DFT results

Compound & Symmetry & Case & Functional & Effective mass of electrons [m₀] \\
\hline
Sb₃B₄N₇ & #8 & 2 GPa & LAK & 0.29 \\